[r2SCAN+rVV10] bare NiSi(010), in the setting Pnma, whose b is the shortest axis, C atom (in C2H6Pt; bonded to 3 H and Pt, and to Ni of the surface) of reacted Pt(MeCp)Me3 (split into C2H6Pt (on Ni and Si), C6H7 (on Ni and Si) and CH3 (on Si)), coverage 0.89 per nm² (remark: the thin slab distorts; the surface is metastable, as it has a lower form; other products may be lower): C-H bond length (min) = 1.09 Å, longest C–H bond length = 1.12 Å, interatomic distance between bonded C and Pt atoms = 2.19 Å, bond length between adsorbate C and surface Ni = 2.27 Å, perpendicular height above the outermost heavy atom of the adsorbate-free substrate = 2.5 Å
[r2SCAN+rVV10] bare Rh(111), C atom (bonded to 3 H and Si) of intact adsorbed SiMeCl3, coverage 1.01 per nm² (remark: at best metastable, as a reacted form is lower): C-H bond length (min) = 1.09 Å, longest C–H bond length = 1.10 Å, interatomic distance between bonded C and Si atoms = 1.83 Å, perpendicular height above the outermost heavy atom of the adsorbate-free substrate = 3.5 Å
[r2SCAN+rVV10] hydroxylated monoclinic HfO2(-111), with 2.3 terminal OH, 2.3 bridging OH and 2.3 H2O per nm², C atom (in C12H33HfN4; bonded to 3 H and N; C-N 1.46 Å; one of 3 alike) of reacted Hf(NEtMe)4 (turned into C12H33HfN4 (with H from the slab, on Hf and O)), coverage 0.76 per nm² (remark: other products may be lower): C-H bond length (min) = 1.09 Å, longest C–H bond length = 1.10 Å, perpendicular height above the outermost heavy atom of the adsorbate-free substrate = 3.5 Å
[r2SCAN+rVV10] (110) surface of molybdenum with a 2×1 superstructure of oxygen in threefold hollows at half-monolayer coverage, C atom (in C9H24N3Zr; bonded to 2 H, N, C and Zr) of reacted Zr(NEtMe)4 (split into C9H24N3Zr (on Mo and O) and C3H8N (on Mo)), coverage 0.55 per nm² (remark: other products may be lower): C-H bond length (min) = 1.09 Å, longest C–H bond length = 1.13 Å, interatomic distance between bonded C and N atoms = 1.48 Å, r(C-C) = 1.52 Å, interatomic distance between bonded C and Zr atoms = 2.55 Å, perpendicular height above the outermost heavy atom of the adsorbate-free substrate = 2.0 Å
[r2SCAN+rVV10] p(2×2)-O/Ir(111) (0.25 ML, fcc hollow), C atom (bonded to 2 H and 2 C; one of 2 alike) of intact adsorbed (1,3-cyclohexadiene)(methylcyclopentadienyl)iridium, coverage 0.98 per nm² (remark: partly dissociated, with a bond stretched by over 18%; a bond of the surface opens): C-H bond length (min) = 1.09 Å, longest C–H bond length = 1.10 Å, perpendicular height above the outermost heavy atom of the adsorbate-free substrate = 3.7 Å
[r2SCAN+rVV10] (0001)-oriented α-Al₂O₃ with its surface hydroxylated to 15.3 bridging OH per nm², C atom (bonded to 3 H and C; one of 6 alike) of intact adsorbed In(acac)3, coverage 0.73 per nm²: C-H bond length (min) = 1.09 Å, longest C–H bond length = 1.10 Å, r(C-C) = 1.50 Å, perpendicular height above the outermost heavy atom of the adsorbate-free substrate = 3.3 Å
[r2SCAN+rVV10] uncovered (110) face of tantalum, C atom (in C4H12NSi; bonded to 3 H and N; one of 2 alike) of reacted SiMe2(NMe2)2 (split into C4H12NSi (on Ta), C2H5N (on Ta) and H (on Ta)), coverage 0.81 per nm² (remark: other products may be lower): C-H bond length (min) = 1.09 Å, longest C–H bond length = 1.10 Å, interatomic distance between bonded C and N atoms = 1.48 Å, perpendicular height above the outermost heavy atom of the adsorbate-free substrate = 3.3 Å
[r2SCAN+rVV10] β-Si3N4(0001) with 6.0 NH2 and 6.0 NH per nm², C atom (in a molecule with no bond to the surface; bonded to 3 H and N; one of 6 alike) of intact adsorbed ZrCp(NMe2)3, coverage 0.67 per nm²: C-H bond length (min) = 1.09 Å, longest C–H bond length = 1.10 Å, interatomic distance between bonded C and N atoms = 1.45 Å, perpendicular height above the outermost heavy atom of the adsorbate-free substrate = 2.5 Å